Simulation summary

| Crystal | System | Functional | Remark | ¹²¹Sb HFC tensor principal value closest to zero [MHz] | ¹²¹Sb principal hyperfine coupling constant of intermediate magnitude [MHz] | ¹²¹Sb principal hyperfine coupling constant of largest magnitude [MHz] |
|---|---|---|---|---|---|---|
| diamond cubic silicon | antimony at a substitutional site complexed with the vacancy (SbSi–VSi), charge 0, spin 1/2, about Cs symmetry, nucleus: Sb with 3 Si at 2.57 to 2.59 Å, part of the defect, 3.58 Å from the atom with the most spin | DFT-HSE06 | the ground state is unsure; the isotropic part lacks core polarization | 373 | 396 | 418 |